First-principles data

When monoclinic FeCo4Al (space group C2/m) is calculated with r2SCAN, for the best-conducting or the mean polarisation (remark: above a zero of ε1 at 5.99 eV that is too damped to count), the ħω_p of the lowest plasmon (most conductive polarisation or polarisation average) is 16.76 eV. We ran r2SCAN, for the best-conducting or the mean polarisation on tetragonal Fe4Zn5 (space group I4/mmm) and found that its ħω_p of the lowest plasmon (most conductive polarisation or polarisation average) is 14.27 eV. We ran r2SCAN+rVV10, for the best-conducting or the mean polarisation on rhombohedral In3S (space group R-3m) and found that its ħω_p of the lowest plasmon (most conductive polarisation or polarisation average) is 12.94 eV. We ran r2SCAN+U, for the best-conducting or the mean polarisation on tetragonal Sr4V3O10 (space group I4/mmm) (wavelength: 633, thickness: 10) and found that its ħω_p of the lowest plasmon (most conductive polarisation or polarisation average) is 1.13 eV and its photon energy at which the interband ε2 reaches 1 for the best-conducting or the mean polarization is 2.61 eV. We ran r2SCAN, for the best-conducting or the mean polarisation on cubic strontium molybdate(IV) (space group Pm-3m) and found that its ħω_p of the lowest plasmon (most conductive polarisation or polarisation average) is 2.50 eV. When tetragonal hafnium silicon selenide (HfSiSe) (space group P4/nmm) is calculated with r2SCAN, for the best-conducting or the mean polarisation (remark: above a zero of ε1 at 1.51 eV that is too damped to count), the ħω_p of the lowest plasmon (most conductive polarisation or polarisation average) is 19.73 eV. When orthorhombic HfMoGe (space group Pnma) is calculated with r2SCAN, for the best-conducting or the mean polarisation (remark: above a zero of ε1 at 1.35 eV that is too damped to count), the ħω_p of the lowest plasmon (most conductive polarisation or polarisation average) is 20.21 eV. We ran r2SCAN, for the best-conducting or the mean polarisation on tetragonal TmAu2 (space group I4/mmm) (remark: above a zero of ε1 at 1.13 eV that is too damped to count) and found that its ħω_p of the lowest plasmon (most conductive polarisation or polarisation average) is 11.28 eV. When rhombohedral Fe3Co4Si (space group R-3m) is calculated with r2SCAN, for the best-conducting or the mean polarisation (remark: above a zero of ε1 at 1.28 eV that is too damped to count), the ħω_p of the lowest plasmon (most conductive polarisation or polarisation average) is 18.49 eV. We ran PBEsol, for the best-conducting or the mean polarisation on tetragonal La4Al3O10 (space group I4/mmm) (wavelength: 555, thickness: 200) (remark: above a zero of ε1 at 0.68 eV that is too damped to count) and found that its ħω_p of the lowest plasmon (most conductive polarisation or polarisation average) is 11.54 eV. When La4IrSe3 (space group R-3m) is calculated with r2SCAN+rVV10, for the best-conducting or the mean polarisation (remark: above a zero of ε1 at 1.67 eV that is too damped to count), the ħω_p of the lowest plasmon (most conductive polarisation or polarisation average) is 11.39 eV. When rhombohedral Pd3Se2 (space group R32) is calculated with r2SCAN, for the best-conducting or the mean polarisation (remark: above a zero of ε1 at 0.47 eV that is too damped to count), the ħω_p of the lowest plasmon (most conductive polarisation or polarisation average) is 15.00 eV. When trigonal SrIn2Sn2 (space group P-3m1) is calculated with r2SCAN+rVV10, for the best-conducting or the mean polarisation (remark: above a zero of ε1 at 0.72 eV that is too damped to count), the ħω_p of the lowest plasmon (most conductive polarisation or polarisation average) is 11.75 eV. We ran r2SCAN, for the best-conducting or the mean polarisation on Rb2Mg5Ga3 (space group I4/mmm) and found that its ħω_p of the lowest plasmon (most conductive polarisation or polarisation average) is 9.78 eV. We ran r2SCAN, for the best-conducting or the mean polarisation on Zr3In (space group Pm-3m) (remark: above a zero of ε1 at 0.58 eV that is too damped to count) and found that its ħω_p of the lowest plasmon (most conductive polarisation or polarisation average) is 15.78 eV. We ran r2SCAN, for the best-conducting or the mean polarisation on Ti2InN (space group P63/mmc) (remark: above a zero of ε1 at 0.75 eV that is too damped to count) and found that its ħω_p of the lowest plasmon (most conductive polarisation or polarisation average) is 14.45 eV. When orthorhombic BaMg4Ag (space group Pmma) is calculated with r2SCAN, for the best-conducting or the mean polarisation, the ħω_p of the lowest plasmon (most conductive polarisation or polarisation average) is 8.93 eV. We ran r2SCAN, for the best-conducting or the mean polarisation on monoclinic Nb5Rh (space group C2/m) and found that its ħω_p of the lowest plasmon (most conductive polarisation or polarisation average) is 10.64 eV. When B2 ScZn (space group Pm-3m) is calculated with r2SCAN, for the best-conducting or the mean polarisation (remark: above a zero of ε1 at 0.98 eV that is too damped to count), the ħω_p of the lowest plasmon (most conductive polarisation or polarisation average) is 13.42 eV. When NbNi4 (space group Imma) is calculated with r2SCAN, for the best-conducting or the mean polarisation (remark: above a zero of ε1 at 0.28 eV that is too damped to count), the ħω_p of the lowest plasmon (most conductive polarisation or polarisation average) is 15.11 eV. When monoclinic Ta2VC3 (space group C2/m) is calculated with r2SCAN, for the best-conducting or the mean polarisation (remark: above a zero of ε1 at 2.12 eV that is too damped to count), the ħω_p of the lowest plasmon (most conductive polarisation or polarisation average) is 23.68 eV. When tetragonal Hf2Hg (space group I4/mmm) is calculated with r2SCAN, for the best-conducting or the mean polarisation (remark: above a zero of ε1 at 0.86 eV that is too damped to count), the ħω_p of the lowest plasmon (most conductive polarisation or polarisation average) is 13.66 eV. We ran r2SCAN, for the best-conducting or the mean polarisation on HfZrN (space group Pmn21) (remark: above a zero of ε1 at 1.92 eV that is too damped to count) and found that its ħω_p of the lowest plasmon (most conductive polarisation or polarisation average) is 17.36 eV. We ran r2SCAN, for the best-conducting or the mean polarisation on La2InGe2 (space group P4/mbm) (remark: above a zero of ε1 at 0.83 eV that is too damped to count) and found that its ħω_p of the lowest plasmon (most conductive polarisation or polarisation average) is 13.67 eV. We ran r2SCAN, for the best-conducting or the mean polarisation on monoclinic Ti4Cd2O (space group C2/m) (remark: above a zero of ε1 at 0.54 eV that is too damped to count) and found that its ħω_p of the lowest plasmon (most conductive polarisation or polarisation average) is 13.24 eV. We ran r2SCAN, for the best-conducting or the mean polarisation on Ca3CrS5 (space group P63/mcm) (remark: above a zero of ε1 at 1.78 eV that is too damped to count) and found that its ħω_p of the lowest plasmon (most conductive polarisation or polarisation average) is 3.63 eV. We ran PBEsol, for the best-conducting or the mean polarisation on cubic Ti6SnSb (space group Pm-3) (wavelength: 633, thickness: 10) (remark: above a zero of ε1 at 2.20 eV that is too damped to count) and found that its ħω_p of the lowest plasmon (most conductive polarisation or polarisation average) is 16.72 eV. We ran r2SCAN, for the best-conducting or the mean polarisation on tetragonal HoIrSi3 (space group I4mm) (remark: above a zero of ε1 at 0.69 eV that is too damped to count) and found that its ħω_p of the lowest plasmon (most conductive polarisation or polarisation average) is 18.98 eV. When orthorhombic ordered V5Ge1.5Si1.5 (space group Fmm2) is calculated with r2SCAN, for the best-conducting or the mean polarisation (remark: above a zero of ε1 at 4.27 eV that is too damped to count), the ħω_p of the lowest plasmon (most conductive polarisation or polarisation average) is 20.50 eV. When YRhGe2 (space group Immm) is calculated with r2SCAN, for the best-conducting or the mean polarisation (remark: above a zero of ε1 at 1.33 eV that is too damped to count), the ħω_p of the lowest plasmon (most conductive polarisation or polarisation average) is 17.12 eV. We ran r2SCAN, for the best-conducting or the mean polarisation on hexagonal BaNi2Cu3 (space group P6/mmm) (remark: above a zero of ε1 at 0.61 eV that is too damped to count) and found that its ħω_p of the lowest plasmon (most conductive polarisation or polarisation average) is 10.12 eV. When Ba3Al3Si2 (space group P63/mmc) is calculated with r2SCAN, for the best-conducting or the mean polarisation (remark: above a zero of ε1 at 0.45 eV that is too damped to count), the ħω_p of the lowest plasmon (most conductive polarisation or polarisation average) is 11.00 eV.